Computed values

Q: What does DFT-PBEsol give for a neutral Pb vacancy defect in Pb2 Se1 Te1 (space group R-3m) (28-atom cell)?
A: The average outward displacement of the defect's nearest neighbors is 0.040 angstrom and the maximum change in position of a host atom is 0.122 angstrom.

Q: What does DFT-PBE give for neutral Li on the Na site in sodium lithium manganese chloride (Na4Li2MnCl8) (space group I4/mmm) (30-atom cell)?
A: The average outward displacement of the defect's nearest neighbors is -0.106 angstrom and the maximum change in position of a host atom is 0.120 angstrom.

Task: estimate the DFT-PBEsol result for a neutral Ti vacancy (site 2 of 2) in Hf2Ti2NbN5 (space group Cm) (30-atom cell).
Answer: average outward displacement of the defect's nearest neighbors 0.089 angstrom and maximum change in position of a host atom 0.127 angstrom

Task: estimate the PBE+D3(BJ) result for neutral Mo on the Ta site in tantalum molybdenum selenide (TaMoSe4) (space group P-6m2) (under -0.75% of biaxial strain in the (0001) plane, 24-atom cell).
Answer: average outward displacement of the defect's nearest neighbors -0.029 angstrom and maximum change in position of a host atom 0.031 angstrom

Q: What does DFT-PBEsol give for a neutral La vacancy in LaMnSi2 (space group Cmcm) (32-atom cell)?
A: The average outward displacement of the defect's nearest neighbors is -0.040 angstrom and the maximum change in position of a host atom is 0.102 angstrom.

Q: What does DFT-r2SCAN give for neutral Sc on the In site in scandium indium nitride (ScInN2) (space group R-3m) (28-atom cell)?
A: The average outward displacement of the defect's nearest neighbors is -0.045 angstrom and the maximum change in position of a host atom is 0.051 angstrom.

Q: What does DFT-PBE give for neutral Zn on the Se site in S1 Se1 Zn2 (space group P-4m2) (32-atom cell)?
A: The average outward displacement of the defect's nearest neighbors is -0.076 angstrom and the maximum change in position of a host atom is 0.609 angstrom.

Task: estimate the DFT-r2SCAN result for a neutral Nb vacancy defect in C1 N2 Nb2 Ta1 (space group Immm) (30-atom cell) (remark: doubtful: the cells may differ in a second way, such as a distortion that only some of them made, so their differences needn't come from the stated change).
Answer: average outward displacement of the defect's nearest neighbors 0.025 angstrom and maximum change in position of a host atom 0.169 angstrom

Task: estimate the DFT-PBE result for a neutral Si vacancy defect in B27 titanium monosilicide (32-atom cell).
Answer: average outward displacement of the defect's nearest neighbors -0.021 angstrom and maximum change in position of a host atom 0.129 angstrom

Task: estimate the PBE+D3(BJ) result for a neutral Se vacancy defect (site 1 of 3) in S5 Se3 Sn4 (space group Pm) (24-atom cell).
Answer: average outward displacement of the defect's nearest neighbors 0.017 angstrom and maximum change in position of a host atom 0.623 angstrom

Q: What does DFT-PBEsol give for a neutral Ta vacancy defect in tantala (Ta2O5) (space group Cmmm) (28-atom cell)?
A: The average outward displacement of the defect's nearest neighbors is -0.089 angstrom and the maximum change in position of a host atom is 1.294 angstrom.

Task: estimate the DFT-PBEsol result for neutral Sb on the Ga site (next to 1 P and 3 Sb) in Ga1 In2 P2 Sb1 (space group P3m1) (36-atom cell).
Answer: average outward displacement of the defect's nearest neighbors 0.345 angstrom and maximum change in position of a host atom 1.208 angstrom

Q: What does DFT-r2SCAN give for a neutral Ta vacancy defect in C15 TaV2 (space group Fd-3m) (24-atom cell)?
A: The average outward displacement of the defect's nearest neighbors is 0.052 angstrom and the maximum change in position of a host atom is 0.081 angstrom.

Q: What does PBE+D3(BJ) give for a neutral Te vacancy defect (site 2 of 4) in In2 Se1 Te1 (space group P1) (32-atom cell)?
A: The average outward displacement of the defect's nearest neighbors is 0.013 angstrom and the maximum change in position of a host atom is 0.950 angstrom.

Q: What does DFT-PBEsol give for a neutral Zn vacancy (site 3 of 4) in 8H-ZnS (space group P63mc) (48-atom cell)?
A: The average outward displacement of the defect's nearest neighbors is -0.093 angstrom and the maximum change in position of a host atom is 0.126 angstrom.

Q: What does DFT-PBE give for a neutral Zn vacancy defect in B2 MnZn (space group Pm-3m) (32-atom cell)?
A: The average outward displacement of the defect's nearest neighbors is -0.123 angstrom and the maximum change in position of a host atom is 0.123 angstrom.